monoclinic zirconium(IV) oxide, Be_Zr, charge 0, atom: O with 1 O at 1.48 Å and 1 Zr at 2.15 Å, 1.9 Å from the defect
functional: DFT-r2SCAN
remark: metastable, as the same atoms form a lower defect
net Bader charge on O in the ground state: -0.68 e
Bader charge difference Δq of O (defective minus pristine crystal): 0.62 e